compound	space group	system	method	result	expt.
SrCdNBr	R-3m	-	LDA	lowest optical phonon at the zone centre (negative if imaginary) 25.95 cm⁻¹	-
Ge3Si11	R3m	+1.6% [1-100] uniaxial strain	Tersoff (force field)	lowest optical phonon at the zone centre (negative if imaginary) 54.43 cm⁻¹	-
α-B	R-3m	+0.75% uniaxial strain along [11-20]	PBEsol	lowest optical phonon at the zone centre (negative if imaginary) 488.5 cm⁻¹; mean lattice thermal conductivity at 300 K 113.4 W/(m K); lattice thermal conductivity across the c axis at 300 K 88.90 W/(m K); lattice thermal conductivity along the c axis at 300 K 162.5 W/(m K); mean lattice thermal conductivity at 300 K with a single isotope of each element 132.0 W/(m K)	unstrained B (phase not stated): thermal conductivity 27.6 W/(m K) (300 K), thermal conductivity 28 W/(m K) (polycrystal, 300 K), thermal conductivity 27.7 W/(m K) (300 K)
MgZnPt2O6	R3	-	r2SCAN	lowest optical phonon at the zone centre (negative if imaginary) 141.1 cm⁻¹; mean electronic relative permittivity 8.587; long-wavelength refractive index (mean over directions) 2.930	-
wolframite-type ScTaO4	-	+2% [100] uniaxial strain	r²SCAN+D3(BJ)	lowest optical phonon at the zone centre (negative if imaginary) 115.6 cm⁻¹; mean electronic relative permittivity 4.671; long-wavelength refractive index (mean over directions) 2.161	-
Hf4Zr	I4/m	-	PBEsol	lowest optical phonon at the zone centre (negative if imaginary) 82.18 cm⁻¹; resistivity from phonons at 300 K (in the basal plane) 39.64 μΩ cm; resistivity from phonons at 300 K (along c) 42.79 μΩ cm; electron-phonon coupling constant λ 1.115; electrons' mean free path at 300 K 1.978 nm	-
B5N2PAs2	Cm	-	PET-OMat-S (machine-learned potential)	lowest optical phonon at the zone centre (negative if imaginary) 145.4 cm⁻¹	-
Sb4Se3	R-3m	P = 2 GPa	optPBE-vdW	lowest optical phonon at the zone centre (negative if imaginary) 34.80 cm⁻¹	-